Calculated properties

cubic SrPbFeNbO₆ (F-43m, #216) by DFT-HSE06 (remark: not the ground state) → mean distance from Pb to its 12 nearest neighbours 2.814 Å